Formula  Space group  Case  Functional  Result
Ba₂Br₃H₃O₃Sr  R3  -  PBEsol  lowest optical phonon at the zone centre (negative if imaginary) 37.92 cm⁻¹; mean electronic relative permittivity 3.340; long-wavelength refractive index (mean over directions) 1.828; birefringence (extraordinary less ordinary index) -0.055
AsIn₃NSb  P3m1  +0.5% uniaxial strain along [1-100]  r2SCAN  volume 25.9 Å³/atom
Be₃Cd₃SeTe₅  P3m1  -  r2SCAN  mean electron effective mass 0.21 m_e
IrLiS₂  P3̄m1  -  PBEsol  static dielectric constant 16.2
CdPbS₃Sn  P3m1  -0.75% biaxial strain in the (0001) plane  HSE06  calculated smallest direct gap 0.951 eV; energy relative to the unstrained cell 0.843 meV/atom; mean in-plane stress, positive in tension -0.760 GPa
Al₅Ni  C2/m  -  r2SCAN  density of states within about 0.2 eV of the Fermi level 0.365 states/eV per atom; Drude plasma energy (mean over directions) 7.528 eV; resistivity times mean free path, ρλ (mean over directions) 8.969 10⁻¹⁶ Ω m²
Br₂ClSi  C2/m  at 1 GPa  HSE06+D3  calculated band gap 5.44 eV
SrCa3Sb8  Cm  -  PET-OMat-S (machine-learned potential)  shear modulus (Hill average) 17.73 GPa; Young's modulus (Hill average) 44.60 GPa; highest zone-centre vibration of the computed cell 174.7 cm⁻¹; energy of mixing from SrSb2 and CaSb2 in the P21/m structure 5.294 meV/atom; Poisson's ratio (Hill average) 0.258; longitudinal speed of sound in a polycrystal 3.158 km/s
LaTaTe4  Cmc21  -  r2SCAN  density of states within about 0.4 eV of the Fermi level 0.359 states/eV per atom
FeInRh₂  P4/mmm  at 6 GPa  HSE06  density of states within about 0.2 eV of the Fermi level 0.168 states/eV per atom; spin polarisation near the Fermi level 47.35 %; largest spin moment on one atom 3.732 μB
CdPb₃Rh₂  Fmmm  -  PBEsol  density of states within about 0.2 eV of the Fermi level 0.766 states/eV per atom; shear modulus (Hill average) 17.82 GPa; Young's modulus (Hill average) 50.04 GPa; Poisson's ratio (Hill average) 0.404; longitudinal speed of sound in a polycrystal 3.118 km/s; transverse speed of sound in a polycrystal 1.253 km/s
CaH₆Mg₂  P4/mmm  +2.4% biaxial strain in the (110) plane  DD-RSH-CAM  calculated smallest direct gap 4.618 eV